crystal, symmetry, case, theory, remark, result
regular Zn-O bond near the a-HfO2/a-In3GaZn2O8 interface, -, "0.4 Å into the amorphous HfO2 from interface 2, total charge 0, reaction: Zn-O + H2 → Zn-H + H-O", r2SCAN, one path at one site in one model; the bonds that change differ from those named; only H's modes are counted; not checked against measurements, "zero-point energy of the transition state minus that of the reactant state, with hydrogen -0.068 eV; zero-point correction to the forward migration or reaction barrier for ²H -0.048 eV; change in reverse barrier height due to zero-point energy, H case -0.136 eV; zero-point vibrational energy correction to the reverse activation barrier, deuterium isotope -0.096 eV; ZPE correction to the reaction energy (H) 0.068 eV; ZPE correction to the reaction energy (D) 0.048 eV"
gas-phase reaction B(NEt2)3 + NH3 → B(NH2)(NEt2)2 + HNEt2, -, -, r2SCAN-D4//PBE0-D3(BJ), not checked against measurements, ΔH_rxn at 298 K -3.3 kJ/mol
otherwise clean 2×2 adatom reconstruction of Si(111), -, "reaction H* + H* → H2(g) (recombinative desorption) at an adatom and the nearest rest atom (Si-H and Ge-H), 1.54 nm² supercell", HSE06-D3(BJ)//r2SCAN+rVV10, not checked against measurements, reaction energy to the separated products 1.37 eV; energy of reaction to the adsorbed products (desorption not included) 1.28 eV; desorption energy of the gas-phase product 0.09 eV
pristine tungsten (110) substrate, -, "surface W atom (bonded to 10 W, and to Br of the adsorbate; level with the adsorbate-free surface's top heavy atom; one of 2 alike) beside reacted HBr (split into Br (on W) and H (on W)), θ = 0.88 nm⁻²", r2SCAN+rVV10, other products may be lower, min. W-W bond distance 2.68 Å; longest W–W bond 3.20 Å; W–Br(ads) bond length 2.72 Å
the aqueous equilibrium [Sr(H2O)9]²⁺ + NH3 ⇌ [Sr(NH3)(H2O)8]²⁺ + H2O, -, -, LC-ωPBE-D3(BJ)/SMD//B3LYP-D4 with no outer waters, the same calculation in ωB97M-V/SMD missed its lab check; the method's mean absolute error on like measurements is 8.8 log units, log K for binding at 25 °C -0.6
CH2OH on N-terminated ε-TaN(10-11), -, -, rev-vdW-DF2, -, net Bader charge of the adsorbate -0.46 e; work function change upon adsorption at one adsorbate per 1.12 nm² -0.32 eV; harmonic ν_max of the adsorbate 3438 1/cm
Zn-Ti co-doped wurtzite GaN with 4.17% Zn and 4.17% Ti on the cation sites, -, "fully relaxed, single Ga44Zn2Ti2N48 SQS", r2SCAN+rVV10, -, mean in-plane Born effective charge of N (plane normal to c) -2.65 e; mean c-axis Born effective charge of N -2.81 e
3C-SiC, -, Nb_Si, r2SCAN, -, "closest niobium–carbon distance, charge state 0 2.03 Å; off-centre displacement of the Nb atom at charge 0 0.07 Å"
L10 TiAl(111) with one adsorbed O atom per cell, -, slab cell with in-plane area A = 111 Å^2, LAK + Boltzmann transport, the same calculation in r2SCAN missed its lab check on pure metals, "diffusivity of surface scattering, 1 - p (0 if perfectly specular) 0.850; resistivity size-effect coefficient per surface, Δρ × t, thick-film limit, average over current directions 15.49 μΩ cm nm; (ρ − ρ_bulk)·d per surface of a thick film, current parallel to [1-10] 12.07 μΩ cm nm; (ρ − ρ_bulk)·d per surface of a thick film, current parallel to [11-2] 18.91 μΩ cm nm; diffuse scattering cross section per defect 4.7 Å²; increase in ρt over the clean surface, normalized to 1 defect per nm² 0.86 μΩ cm nm"
rutile SnO2, "P4_2/mnm, #136", "Fe_Sn, charge +1, spin 3/2, about D2h symmetry, nucleus: Fe with 6 O at 1.90 to 1.93 Å, part of the defect and with the most spin", DD-PBE0 on HSE06 geometries, "transition-metal guests' couplings missed their lab check; the ground state is unsure; the orbital term is left out, and may be large", A_iso(⁵⁷Fe) -15.1 MHz; b(⁵⁷Fe) in A∥ = a + 2b 0.55 MHz
gaseous Mo(C2H4)(CO)2, -, name: dicarbonyl(ethylene)molybdenum, ωB97M-V//ωB97X-D3(BJ), -, molybdenum 4d content of the orbital containing the added electron in the relaxed negative ion 54 %; carbon 2p content of the orbital containing the added electron in the relaxed negative ion 26 %; oxygen 2p content of the orbital containing the added electron in the relaxed negative ion 9 %; contribution from outside the free atoms' occupied shells to the extra electron's orbital in the optimised anion 5 %; root-mean-square orbital radius r_rms of the excess electron (relaxed anion) 1.9 Å
bare Ru(0001), -, "bis(acetylacetonato)dicarbonylruthenium adsorbed on a full inhibitor layer of (dimethylamino)trimethylsilane (bound by SiMe3(NMe2) → SiC5H14N* + ½ H2; 1.9 per nm²), less one molecule per cell,, 1.57 nm² cell", rev-vdW-DF2//r2SCAN+rVV10, not checked against measurements, molecular adsorption energy (negative if bound) -2.10 eV
clean bixbyite Y2O3(111), -, "reaction YCl3* + TMEDA(g) → YCl3(TMEDA)* (TMEDA = tetramethylethylenediamine) at a top Y atom (originally bonded to 5 O), 1.94 nm² supercell", RPBE//r2SCAN+rVV10, not checked against measurements; a state may be metastable, reaction energy of the ligand's uptake 0.66 eV
perovskite BaTiO3 with 1 Ba vacancy and 1 O vacancy in 8 formula units, -, "lowest arrangement found, stress-free, space group Cm, pseudocubic axes a ≤ b ≤ c", LDA, not checked against measurements; includes local shifts around the defects, mean Ti polar displacement along the a axis 0.051 Å; polar displacement parallel to b averaged over titanium sites 0.051 Å; mean Ti polar displacement ⟨u_c⟩ 0.100 Å
NbNiB, "Cmcm, #63", "r²SCAN geometry, c < a < b setting", HSE06 + Boltzmann transport with a constant relaxation time, the same calculation in r2SCAN missed its lab check on Hall coefficients for a constant mean free path; the mean Hall coefficient's sign depends on the scattering that is assumed; so anisotropic that a polycrystal's value can lie far from the mean, "normal Hall coefficient at 295 K (low field along a, negative for n-type conduction) -1.11 ×10⁻¹⁰ m³/C; normal Hall coefficient at 295 K (low field along b, negative for n-type conduction) 1.03 ×10⁻¹⁰ m³/C; ordinary Hall coefficient R_0 in the low-field limit (T = 295 K, H ∥ c, negative for electrons) 0.280 ×10⁻¹⁰ m³/C; ordinary ⟨R_H⟩ (295 K, B → 0, orientation average) 0.069 ×10⁻¹⁰ m³/C"
amorphous indium gallium zinc oxide with an atomic ratio of In:Ga:Zn = 5:1:3, -, "O atom (bonded to 4 In; 2.22 Å from the defect) at interstitial H (charge +1; as a hydroxyl; nearest metals In at 2.6 Å, Zn at 2.6 Å, In at 2.6 Å, In at 2.6 Å and In at 2.7 Å)", LAK on r2SCAN geometries, such values missed their lab check; a learned potential made the glass, ¹⁷O quadrupolar coupling constant C_Q 2.30 MHz
InGaZnO4, "P2/m, #10", "V_In, Ga and Zn ordered in rows, charge -1, spin 1, on the In site with 6 O at a mean 2.19 Å, about C2h symmetry, nucleus: Zn with 5 O at 1.96 to 2.21 Å, 2.02 Å from the atom with the most spin, mean of 2 alike", PBEsol on HSE06 geometries, this charge is never the stable one, quadrupole coupling constant of ⁶⁷Zn -13.0 MHz; integrated spin magnetization in the atom's Voronoi volume 0.046 electrons
reaction Cu(iPr-amd)* + H* → Cu* + HiPr-amd* on Cu(111), -, "HiPr-amd: N,N'-diisopropylacetamidine, iPr-amd: N,N'-diisopropylacetamidinate", RPBE//rev-vdW-DF2, this method puts whole depositions too far uphill, reaction energy with each species adsorbed separately -0.19 eV
Ga2O3 in the amorphous state, -, "O atom (neighbours Ga at 1.94 Å (which has 5 O), Ga at 2.01 Å (5 O), Ga at 2.04 Å (6 O), Ga at 2.04 Å (5 O)), sample 4, generated by quenching, no defect introduced", r2SCAN ΔSCF, not checked against measurements; a learned potential made the glass, O 1s BE shift vs. mean O BE of the defect-free film -0.19 eV
Mo5Si3, "I4/mcm, #140", "V_Si, Wyckoff position 4a of Si", r2SCAN, -, relaxation volume in a 192-site supercell -5.5 Å^3; separation between the vacancy center and the closest silicon atom 2.33 Å
amorphous In-Ga-Zn oxide (In:Ga:Zn = 10:1:1), -, "In atom (with a share of the trapped electrons; neighbours O at 2.11, 2.23, 2.25 and 2.27 Å; nearest metal In at 2.83 Å; 3.62 Å from the defect) at interstitial H (charge -1; as a hydroxyl; nearest metals Ga at 2.4 Å, In at 2.8 Å, In at 3.0 Å, In at 3.1 Å and In at 3.1 Å)", r2SCAN ΔSCF, "not checked against measurements; a learned potential made the glass; metals trap two of the electrons, and in HSE06 such forms are almost never as stable as charge +1; includes a lasting rearrangement of the glass; without the cell's charged background, about 0.2 eV higher per unit of positive charge", In 3d BE shift vs. mean In BE of the defect-free film -0.14 eV
HfO2, "Pca2_1, #29", "Si_Hf-C_O associate, global-minimum configuration found for each charge state", DD-r2SCAN, not checked against measurements, "relaxation volume for q = -2, E_F at the VBM 4.7 Å^3; V_rel (q = -2, E_F = CBM) 1.1 Å^3; change in formation energy per unit tensile biaxial strain in the (001) plane for charge state -2 with the Fermi level at the valence band maximum -38 meV/%; formation energy change per unit tensile strain under [100] uniaxial stress, q = -2, E_F at the valence band maximum 57 meV/%"
CH3-covered Mo/Si-terminated tetragonal MoSi2(110), -, supercell area of 1.25 nm², RPBE//rev-vdW-DF2, not checked against measurements, mean adsorption energy per adsorbate at 0.8 per nm² (negative values mean binding) -1.48 eV; mean adsorption energy per adsorbate at 5.6 per nm² (negative values mean binding) -1.48 eV; mean adsorption energy per adsorbate at 7.2 per nm² (negative values mean binding) -1.39 eV
Zn in place of one Ti atom 4.7 Å below the Si-terminated C54-TiSi2(111) surface, -, axes a < b < c, r2SCAN+rVV10 on rescaled rev-vdW-DF2 geometries, the same calculation in rev-vdW-DF2 missed its lab check on pure metals; the clean surface is partly reconstructed, substitution energy of Zn for Ti relative to bulk Zn and bulk Ti 3.62 eV
SrTiO3, Pm-3m, "cubic perovskite structure, in tension along [111], other stresses relaxed", r2SCAN, "in r2SCAN the structure is unstable, or nearly so, even before it's strained; run without spin, though a magnetic state lies lower at the highest stress", true stress in tension at 30% strain 54.4 GPa; true stress in tension at 32.5% strain 56.3 GPa; true stress in tension at 35% strain 58.0 GPa; true stress in tension at 37.5% strain 59.3 GPa; true stress in tension at 40% strain 60.2 GPa; true stress in tension at 42.5% strain 60.8 GPa
amorphous indium gallium zinc oxide with an atomic ratio of In:Ga:Zn = 4:2:3, -, "Zn atom (with a share of the trapped electrons; neighbours O at 1.96, 1.96 and 2.05 Å; nearest metal In at 2.74 Å; 2.91 Å from the defect) at interstitial H (charge -1; as a hydroxyl; nearest metals Zn at 2.3 Å, Ga at 2.5 Å, Zn at 2.6 Å, In at 2.8 Å and Zn at 2.9 Å)", r2SCAN, "such values missed their lab check; a learned potential made the glass; it may ionize in a larger cell; metals trap two of the electrons, and in HSE06 such forms are almost never as stable as charge +1; includes a lasting rearrangement of the glass", ⁶⁷Zn quadrupole coupling constant (C_Q) -14.6 MHz; quadrupolar asymmetry parameter η_Q 0.22
zero-bias junction of FE Hf0.5Zr0.5O2(001) (Pca2_1) with W-terminated WN(0001) on both sides, -, "8 cation layers, ordered cation arrangement, NiAs-type WN pseudomorphic to the film, single ferroelectric domain, abrupt junctions, P relative to centrosymmetric cubic fluorite", spin-polarized r2SCAN+rVV10 on geometries relaxed without spin, the same calculation in r2SCAN+rVV10 missed its lab check; the electrode is strained by up to 7.2%; includes any change in the interface's bonding, change in electron Schottky barrier height on polarization reversal (P away from minus toward the electrode) 0.07 eV
"free-standing GeO2 in the rutile structure (P42/mnm, (001) slab, thickness = 9 cation layers)", -, unpassivated, one-shot HSE06 on r2SCAN+rVV10 orbitals and geometries, not checked against measurements; the k-mesh can miss a band edge, "EA (bulk band edge, mean of both faces) 4.33 eV"
"V–Ba pair (neutral atoms, isolated)", -, "different orbitals for different spins, lowest state found", scalar-relativistic ωB97M-V, unlike r2SCAN's, number of spin-up minus spin-down electrons with the atoms 1.8 Å apart 1
"Ga–Ta pair (neutral atoms, isolated)", -, "lowest-energy state found, with respect to the isolated atoms", scalar-relativistic r2SCAN, not checked against measurements, pair potential V(r) at r = 0.35 Å 7915.4 eV; pair potential V(r) at r = 0.4 Å 5338.7 eV; pair potential V(r) at r = 0.45 Å 3734.7 eV; pair potential V(r) at r = 0.5 Å 2682.3 eV; pair potential V(r) at r = 0.6 Å 1429.4 eV; pair potential V(r) at r = 0.7 Å 778.3 eV
GaN, -, "V_Ga-Mn_Ga associate, M_tot = 4 μ_B at q = +1, M_tot = 5 μ_B at q = 0", DD-r2SCAN + one-dimensional multiphonon theory with HSE06 coupling, "the spin is unsure; from an extrapolated curve; such values missed their lab check badly, and real capture can be far faster", "direct nonradiative multiphonon hole capture cross section at T = 300 K, initial charge state 0 3.2e-15 cm²"
"Ir(111), with a quarter layer of O in fcc hollows (2×2)", -, "Ga atom (in CH3Ga; bonded to C, and to 3 Ir of the surface) of reacted GaMe3 (split into CH3Ga (on Ir) and 2 × CH3 (on Ir)), coverage 0.98 per nm²", r2SCAN ΔSCF on r2SCAN+rVV10 geometries, "its lab check passed, but had no case like this; its calibration, in a metal, may not carry over; other products may be lower", "Ga 2p3/2 BE (vs. E_F, one-point calibration to experiment) 1116.42 eV"